compound & symmetry & method & result \\
\hline
Sn4S3O3 & Cm & r²SCAN+rVV10 & reciprocal of the direction-averaged inverse hole effective mass 0.980 m0; highest Gamma-point phonon wavenumber of the calculated cell 569.0 cm^-1 \\
CaMg$_3$ & P6$_3$/mmc, #194 & vdW-DF-cx & V/N 26.6 Å3/atom \\
VKBr$_5$Cl & Imm2, #44 & HSE06 & heat of formation -1.08 eV per atom \\
ScNi & Pm-3m, #221 & PET-OMAD-S (machine-learned potential) & incompressibility 111 GPa \\